r²SCAN+rVV10 gives MnAc2RaS5 [I4/mcm] a mean Bader charge on radium atoms of 1.56 e, a mean Bader charge on manganese atoms of 1.16 e, a mean Bader charge on actinium atoms of 2.05 e and a mean Bader charge on sulfur atoms of -1.36 e.
r2SCAN predicts that ordered Hf0.75Zr0.25V2 [P3m1] has a mean Bader charge on hafnium atoms of 0.93 e, a mean Bader charge on zirconium atoms of 1.02 e and a mean Bader charge on vanadium atoms of -0.48 e.
r2SCAN predicts that Y4Rh3Ge [Pmm2] has a mean Bader charge on yttrium atoms of 1.61 e, a mean Bader charge on rhodium atoms of -1.68 e and a mean Bader charge on germanium atoms of -1.39 e.
r2SCAN gives Ta3CSb [Cmcm] a mean Bader charge on tantalum atoms of 1.10 e, a mean Bader charge on carbon atoms of -2.06 e and a mean Bader charge on antimony atoms of -1.23 e.